DFT results

[r2SCAN+rVV10] Y4AlN3 (space group P63/mmc), (21-30) surface: surface energy = 1.61 J/m²
[DFT (r2SCAN)] Fe4CoGa2(11-20) (space group No. 166): adsorption energy of whole NH3 in r2SCAN = -0.77 eV